DFT results

Q: What does r2SCAN+rVV10 give for LaZnInSe₃ (#62)?
A: The ΔE_f is -1.28 eV/atom.

Q: What does r2SCAN give for Y5Ta2O12 (C2/m)?
A: The ΔE_f is -3.63 eV/atom.

Task: estimate the r2SCAN result for La₆ScIn (#123).
Answer: ΔE_f -0.15 eV/atom

Task: estimate the r2SCAN+rVV10 result for C₈H₁₇ClF₂N₃O₂P (#2).
Answer: ΔE_f -0.48 eV/atom

Task: estimate the r2SCAN+rVV10 result for Cs₂AgGaCl₆ (#225).
Answer: ΔE_f -1.70 eV/atom

Q: What does r2SCAN give for LaAg₂Au₄ (#139)?
A: The ΔE_f is -0.47 eV/atom.

Task: estimate the r2SCAN+U+rVV10 result for Na₃Li₃CoBr₈ (#166).
Answer: ΔE_f -1.54 eV/atom

Q: What does r2SCAN give for Gd₃CuSiS₇ (#173)?
A: The ΔE_f is -1.76 eV/atom.

Q: What does r2SCAN give for TiCo₆Zn₅ (#10)?
A: The ΔE_f is -0.03 eV/atom.

Task: estimate the r2SCAN+rVV10 result for BaAcInS₄ (#11).
Answer: ΔE_f -1.88 eV/atom

Task: estimate the r2SCAN result for Hf₂Pd₉Sn (#123).
Answer: ΔE_f -0.76 eV/atom

Q: What does r2SCAN+rVV10 give for K₃PaS₈ (#121)?
A: The ΔE_f is -1.17 eV/atom.

Q: What does r2SCAN give for AgRhF₆ (#14)?
A: The ΔE_f is -1.58 eV/atom.

Task: estimate the r2SCAN result for Fe₂Sc₃B₂N₃ (#139).
Answer: ΔE_f -1.31 eV/atom

Task: estimate the r2SCAN result for NiAsS (#14).
Answer: ΔE_f -0.37 eV/atom

Task: estimate the r2SCAN+rVV10 result for CsInNpCl₆ (#149).
Answer: ΔE_f -1.98 eV/atom